DFT results

crystal; symmetry; method; remark; result
Sc4COS2; P2/m; r²SCAN; metallic, and in good metals electrons carry most of the heat; "Pugh's ductility index (B/G) 1.41; longitudinal speed of sound 8.20 km/s; sound velocity v_T (shear mode) 4.95 km/s; average acoustic velocity 5.48 km/s; characteristic Debye temperature Θ 666 K; κ_ph,min 1.7 W/mK"
SrIrGa2; P63/mmc; r²SCAN; -; density of states at the Fermi level with spin-orbit coupling 0.53 per eV per atom
CaMg3Si3O10; P-1; r²SCAN shifted to the HSE06 gap; -; "refractive index in the long-wavelength limit 1.66; electronic dielectric constant 2.76; n(589 nm) 1.67; zero-frequency electronic birefringence Δn(0) 0.013; 589 nm birefringence 0.014; constringence 70"
CuCo2S4; Fd-3m; r²SCAN; -; "partial DOS of Cu 3d states at E_F per eV and Cu atom 0.46; partial DOS of Co 3d states at E_F per eV and Co atom 0.69; partial DOS of S 3p states at E_F per eV and S atom 0.52"
In2S5; Cc; HSE; -; "theoretical E_g^dir 1.94 eV; theoretical band gap in the presence of spin-orbit coupling 1.94 eV"
MoMnPt6; P4/mmm; r²SCAN with spin–orbit coupling; -; "magnetocrystalline anisotropy constant 1.14 MJ/m³; MAE 0.87 meV per magnetic atom; μ₀H_K 5.2 T; magnetic hardness parameter κ 2.15; upper limit of the energy product 62 kJ/m³; spin-only magnetisation 0.56 T"
LaMgAu4Ga2; R-3m; r²SCAN; -; resistivity–mean free path product along the worst axis 26.7 ×10⁻¹⁶ Ω m²
KCu2InCl6; R-3; r²SCAN+rVV10; -; "indium 5p occupation number per atom 1.4; chlorine 3p occupation number per atom 5.5; occupied Cl 3p band centre relative to the VBM -3.84 eV"
CsPCl4; C2/m; r²SCAN with spin–orbit coupling; -; r2SCAN+SOC band gap 3.69 eV
LuNpPO; Pmc2_1; r²SCAN; -; "largest sphere-integrated spin magnetic moment 3.34 Bohr magnetons; altermagnetic stabilisation energy, min E_other − min E_AM -75 meV per magnetic atom"
TlSr2FeO5; Cmc2_1; r²SCAN+U shifted to the HSE06 gap; -; "refractive index in the long-wavelength limit 2.10; electronic dielectric constant 4.42; n(589 nm) 2.20; zero-frequency electronic birefringence Δn(0) 0.099; 589 nm birefringence 0.105; direct optical absorption onset E_onset at 1 μm⁻¹ 2.95 eV"
Ba4LuPt3O12; C2/m; r²SCAN; -; net spin magnetisation including spin-orbit coupling 0.38 μB per formula unit
BaZn2Al2; I4/mmm; r²SCAN; -; "single-crystal elastic constant C11 114 GPa; single-crystal elastic constant C12 8.5 GPa; single-crystal elastic constant C13 39.3 GPa; single-crystal elastic constant C33 80.1 GPa; single-crystal elastic constant C44 52.6 GPa; single-crystal elastic constant C66 29.0 GPa"
Au3Sn2Ge; Cmc2_1; r²SCAN; -; "optical dielectric constant (real part, 633 nm) -14; ε″(633 nm) 28"
V7Cr; I4/mmm; r²SCAN; -; "nearest-neighbour bond length d(V–Cr) 2.54 angstrom; smallest vanadium–vanadium separation d_min 2.54 angstrom"
RbSmHgTe3; Cmcm; r²SCAN+rVV10; -; m_e* 0.28 m_0